Task: estimate the DFT-r2SCAN result for a neutral tantalum vacancy defect in hexagonal Ti3Ta2Ge3 [P63/mcm] (supercell size: 32 atoms).
Answer: DOS near EF (about ±0.4 eV) 0.661 states/eV per atom

Q: What does BEEF-vdW give for a neutral Mg vacancy (site 3 of 3) in Mg5HfAu6 [P-1] (24-atom cell)?
A: The DOS near EF (about ±0.4 eV) is 0.408 states/eV per atom.

Q: What does DFT-HSE06 give for a neutral nickel vacancy defect (site 2 of 3) in orthorhombic VNi5 [Cmmm] (supercell size: 36 atoms)?
A: The DOS near EF (about ±0.4 eV) is 0.618 states/eV per atom.

Q: What does DFT-r2SCAN give for tetragonal Ca2RuNiGe2 [P-4m2]?
A: The DOS near EF (about ±0.4 eV) is 0.586 states/eV per atom.

Q: What does HSE12s give for neutral antisite tellurium on the tin sublattice in hexagonal SnMoTe4 [P-6m2] (supercell size: 24 atoms)?
A: The DOS near EF (about ±0.4 eV) is 0.311 states/eV per atom.

Task: estimate the OFR2 result for Ga substituting for Zn in Pd2AgZn [P4/mmm] (25% Ga).
Answer: DOS near EF (about ±0.4 eV) 0.265 states/eV per atom

Q: What does DFT-HSE06 give for a neutral tin vacancy defect (next to 3 Pd and 6 Pt) in trigonal PdPtSn [P31m] (supercell size: 27 atoms)?
A: The DOS near EF (about ±0.4 eV) is 0.307 states/eV per atom.

Task: estimate the MS-PBEl result for monoclinic Ni3Si2Ge2 [Cm].
Answer: DOS near EF (about ±0.4 eV) 0.328 states/eV per atom

Q: What does DFT-HSE06 give for Nb3Ru [P4/mmm]?
A: The DOS near EF (about ±0.4 eV) is 0.455 states/eV per atom.

Task: estimate the GAM result for an iron-on-iridium substitution in cubic MnIrCoGe [F-43m] (1/8 substitution).
Answer: DOS near EF (about ±0.4 eV) 0.451 states/eV per atom, spin polarization near EF 20.84 %, total spin moment per cell 39.65 μB and maximum atom-resolved spin moment 3.502 μB

Q: What does DFT-r2SCAN give for CaY2Cu2Al7 [C2/m]?
A: The DOS near EF (about ±0.4 eV) is 0.373 states/eV per atom.

Task: estimate the DFT-PBEsol result for an iron-on-manganese substitution in tetragonal MnNi2Zn [P4/mmm] (1/8 substitution).
Answer: DOS near EF (about ±0.4 eV) 0.544 states/eV per atom, spin polarization near EF -25.75 %, total spin moment per cell 36.15 μB and maximum atom-resolved spin moment 3.446 μB

Task: estimate the r²SCAN+D3(BJ) result for monoclinic V2Se3 [C2/m].
Answer: DOS near EF (about ±0.4 eV) 0.463 states/eV per atom

Task: estimate the DFT-PBEsol result for ZrIrFe [Imma].
Answer: DOS near EF (about ±0.4 eV) 1.024 states/eV per atom, spin polarization near EF -12.74 % and maximum atom-resolved spin moment 1.897 μB

Task: estimate the vdW-DF2 result for CaY2ZrP4 [P2/m].
Answer: DOS near EF (about ±0.4 eV) 0.162 states/eV per atom

Q: What does DFT-r2SCAN give for monoclinic Ni2GaS3 [Cc]?
A: The DOS near EF (about ±0.4 eV) is 0.774 states/eV per atom.

Q: What does DFT-r2SCAN give for monoclinic HfNbNiGe2 [C2/m]?
A: The DOS near EF (about ±0.4 eV) is 0.475 states/eV per atom.

Task: estimate the DFT-r2SCAN result for a neutral rhodium vacancy defect (site 1 of 4) in tetragonal Ti2Rh9Cu [P4/mmm] (supercell size: 48 atoms).
Answer: DOS near EF (about ±0.4 eV) 0.905 states/eV per atom

Q: What does rev-vdW-DF2 give for a cadmium-on-titanium substitution in epsilon-dititanium nitride (1/16 substitution)?
A: The DOS near EF (about ±0.4 eV) is 0.584 states/eV per atom.

Task: estimate the DFT-PBEsol result for rhombohedral MgYCo3Cu [R3m].
Answer: DOS near EF (about ±0.4 eV) 0.860 states/eV per atom, spin polarization near EF -46.74 %, maximum atom-resolved spin moment 1.174 μB and enthalpy of mixing ΔH_mix from the F-43m end members MgYCu4 and MgYCo4 15.73 meV/atom

Q: What does vdW-DF2 give for a neutral oxygen vacancy defect (next to 2 Bi) in tetragonal BaBi4O6Cl2 [I4/mmm] (supercell size: 26 atoms)?
A: The DOS near EF (about ±0.4 eV) is 0.099 states/eV per atom.

Q: What does r²SCAN+SOC give for a phosphorus-on-nitrogen substitution (site 2 of 2) in gamma-Nb4N3 (1/15 substitution)?
A: The DOS near EF (about ±0.4 eV) is 0.415 states/eV per atom.

Q: What does r²SCAN+rVV10 give for neutral antisite silicon on the cobalt sublattice in monoclinic Hf3Co2Ni4Si6 [C2/m] (supercell size: 45 atoms)?
A: The DOS near EF (about ±0.4 eV) is 0.385 states/eV per atom, the spin polarization near EF is -11.76 %, the total spin moment per cell is 7.389 μB and the maximum atom-resolved spin moment is 1.027 μB.

Task: estimate the HSE12s result for neutral antisite hafnium on the tellurium sublattice in triclinic Hf3Te [P1] (supercell size: 32 atoms).
Answer: DOS near EF (about ±0.4 eV) 0.548 states/eV per atom